We ran DFT-r2SCAN on one H atom captured in an O vacancy in a-InGaZnO_x (In:Ga:Zn = 2:3:1) (defect charge 0, H bridging Ga and In at 1.65 and 2.29 Å respectively, H to nearest O 2.63 Å) (remark: a learned potential made the glass) and found that its Bader charge of H is -0.48 e. When CHCHCHCHCHC adsorbed on Rh(111) is calculated with r2SCAN+rVV10//rev-vdW-DF2 (remark: the same calculation in rev-vdW-DF2 missed its lab check; the slab's lower magnetic state isn't used), the formation energy (against CH4(g) and H2(g)) is 5.60 eV. When a C atom (in C2H6Al; bonded to 3 H and Al; one of 2 alike) of reacted AlMe3 (split into C2H6Al (on F) and CH3 (on Al)) on F-terminated amorphous Al₂O₃ (7.2 F nm⁻²) (coverage 0.90 × 10¹⁴ cm⁻²) is calculated with r2SCAN ΔSCF on r2SCAN+rVV10 geometries (remark: not checked against measurements; one small patch, and a learned potential made the glass; the surface is metastable, as it has a lower form; other products may be lower), the core-level C 1s binding-energy shift (relative to C bonded to 3 H and Al in gaseous AlMe3) is 0.31 eV, the initial-state part of the C 1s shift (relative to C bonded to 3 H and Al in gaseous AlMe3) is 1.18 eV and the final-state (screening) part of the C 1s shift (relative to C bonded to 3 H and Al in gaseous AlMe3) is -0.87 eV. We ran r2SCAN+rVV10 on polar o-Hf₀.₅Zr₀.₅O₂ with 6.25% of the cations replaced by Sc and 1.56% of the O sites left vacant as compensation ((001) thin film, in-plane biaxial strain 0%, one Hf₁₅Zr₁₅Sc₂O₆₃ quasirandom supercell, homogeneous ferroelectric switching with the path passing through the tetragonal polymorph) (remark: not checked against measurements) and found that its switching barrier is 48.9 meV per formula unit, its energy of the reversed state relative to the start, with the dopants left in place is 6.3 meV per formula unit and its spontaneous polarization (half the charge switched along c) is 50.1 μC/cm². When α-AlTi₃C₂ (relaxed using the r2SCAN functional) is calculated with DFT-HSE06, the mean Fermi velocity is 5.43 ×10⁵ m/s. We ran HSE06-D3(BJ)//r2SCAN+rVV10 on the reaction O-Mo(NtBu)2(NMe2)* + H2O → O-Mo(NtBu)(NHtBu)(NMe2)(OH)* (addition across a double bond; following O-H* + Mo(NtBu)2(NMe2)2 → O-Mo(NtBu)2(NMe2)* + HNMe2; the grafted Mo is bonded to one O of the surface) on α-cristobalite SiO2(101) with 4.9 single silanols per nm² (1.63 nm² cell) (remark: not checked against measurements) and found that its activation barrier (from the adsorbed state) is 1.15 eV, its transition-state energy (relative to the separated reactants) is 0.99 eV, its reverse barrier is 0.72 eV and its overall barrier (largest rise from any state to a later one) is 1.15 eV. When one Y atom on free-standing single-layer 1T-PtSe₂ with one Pt atom removed is calculated with rev-vdW-DF2 on r2SCAN+rVV10 geometries (remark: the same calculation in r2SCAN+rVV10 missed its lab check; may not be converged; the atom pulls one of the sheet's from its place), the energy relative to the free atom (at the transition state for passing through) is -5.01 eV and the energy relative to an adatom on the pristine sheet (at the transition state for passing through) is -0.73 eV. We ran PBE0-D3(BJ)//ωB97X-D3(BJ) on O⁻ production by DEA to gas-phase SeOBr with SeBr as the neutral fragment (remark: not checked against measurements) and found that its thermochemical threshold energy at 0 K is 2.48 eV. When the Ru interstitial (Ruᵢ) in tetragonal perovskite TiBaO₃ (chemical potentials referenced to the elemental phases) is calculated with r2SCAN with HSE06 band edges (remark: the perfect host is probably unstable at 0 K; a lower state may be missing; not checked against measurements), the formation energy with Fermi level in mid gap is 3.65 eV and the most stable charge with Fermi level in mid gap is 3 e. When Si–O hydrolysis (cluster: Si(OH)₃-OSiH₃, model for: SiO₂, reagent and solvent: water) (1 further explicit water, in pure water, associative path) is calculated with LC-ωPBE-D3(BJ)/SMD//B3LYP-D4 (remark: this method missed its lab check), the Gibbs energy of the reactant complex relative to the separated reactants (25 °C) is 15.9 kJ/mol, the Gibbs energy of the first transition state relative to the separated reactants (Si-O forms, 25 °C) is 102.1 kJ/mol, the Gibbs energy of the intermediate relative to the separated reactants (adduct, 25 °C) is 92.5 kJ/mol, the Gibbs energy of the second transition state relative to the separated reactants (Si-O breaks and 2 H transfers, 25 °C) is 112.3 kJ/mol and the Gibbs energy of the product complex relative to the separated reactants (25 °C) is 33.0 kJ/mol. We ran DFT-r2SCAN on Rh₂LiGe (space group Fm3̄m, no. 225) (relaxed using the r2SCAN functional) and found that its mean Fermi velocity is 8.94 ×10⁵ m/s. We ran r2SCAN+rVV10 on the SiH₂Br₂ adsorption complex on clean Cu(111) (not dissociated, surface concentration 1.14E14 cm-2) (remark: at best metastable, as a reacted form is lower in r2SCAN+rVV10) and found that its deformation energy of the surface is 0.07 eV, its deformation energy of the adsorbate is 1.59 eV, its interaction energy of the deformed adsorbate and surface is -2.60 eV, its nonlocal dispersion term of the adsorption energy is -0.47 eV, its zero-point energy change on adsorption is -0.07 eV and its highest harmonic wavenumber of the adsorbate is 1468 cm-1.